Ag₂CuSb (silver copper antimonide) (P3m1, trigonal) (under 2.5 GPa) was studied in PET-OMAD-S (machine-learned potential), where its atomic volume equals 18 A^3/atom.